When C12H22CoN4O6 (P-1) is calculated with r2SCAN+rVV10, the 45 component of the elastic stiffness tensor in Voigt notation is -3.1 GPa, the 46 component of the elastic stiffness tensor in Voigt notation is -2.1 GPa and the 56 component of the elastic stiffness tensor in Voigt notation is 0.5 GPa.
When LiInWF6 (C2/c) is calculated with DFT-HSE06, the theoretical band-gap energy is 2.10 eV.
When PaMo5O16 (P2) is calculated with DFT-HSE06, the theoretical band-gap energy is 1.77 eV.
We ran r2SCAN + spin-orbit coupling on KZn(BH4)Cl2 (P21/m) and found that its VB spin splitting is 0.00 meV, its valence-band spin-splitting strength αv is 0.00 eV Å, its conduction-band spin splitting Δc is 0.00 meV and its coefficient α of the linear-in-k spin splitting in the conduction band is 0.00 eV Å.
We ran DFT-r2SCAN on Mn4Cu3S8 (Cm) and found that its Fermi-level density of states is 0.23 per eV per atom.
We ran DFT-r2SCAN on RuYSi2 (P21/m) and found that its plasma energy is 3.79 eV, its √⟨v_F²⟩ is 5.17 ×10⁵ m/s, its interconnect figure of merit ρλ is 19.5 ×10⁻¹⁶ Ω m², its minimum plasma frequency is 2.89 eV, its maximum plasma frequency is 4.26 eV and its resistivity × MFP along the best axis is 16.0 ×10⁻¹⁶ Ω m².
When TmNiGa2 (Cmcm) is calculated with DFT-r2SCAN, the shear modulus μ is 61.9 GPa, the Young's modulus is 156 GPa, the Poisson coefficient is 0.26, the crystal density is 9.27 g/cm³, the modulus of hydrostatic compression is 107 GPa and the universal anisotropy index A^U is 0.69.
We ran DFT-r2SCAN on Al2ScGe (P4/mmm) and found that its Fermi-level density of states is 0.35 per eV per atom.
When Fe3Y4C5 (C2/m) is calculated with DFT-r2SCAN, the cell volume per atom is 15.2 Å³ per atom.
When ZnIr4Ca2P3 (P-4m2) is calculated with DFT-r2SCAN, the plasma energy is 3.28 eV, the √⟨v_F²⟩ is 5.02 ×10⁵ m/s, the interconnect figure of merit ρλ is 24.8 ×10⁻¹⁶ Ω m², the minimum plasma frequency is 2.71 eV, the maximum plasma frequency is 3.53 eV and the resistivity × MFP along the best axis is 21.7 ×10⁻¹⁶ Ω m².
When TiK2OS2 (C2/c) is calculated with DFT-r2SCAN, the electron DOS effective mass is 8.5 m_e, the effective DOS Nc (T = 300 K) is 6.2e+20 per cm³, the energy distance from the lowest conduction band to the next is 0.57 eV, the effective mass (holes) is 0.90 m_e, the valence-band density-of-states effective mass is 1.6 m_e and the effective density of states for holes at T = 300 K is 5e+19 per cm³.
When ZnPt(NH3)4(C2O4)2·4H2O (Immm) is calculated with r2SCAN+rVV10, the Zn quadrupolar coupling constant CQ (absolute value) is 9.62 MHz, the maximum zinc nuclear quadrupole resonance (NQR) frequency is 2.87 MHz, the zz component of the C electric-field-gradient tensor in its principal axis system is 3.72 ×10²¹ V/m² and the asymmetry parameter of the electric field gradient at C is 0.32.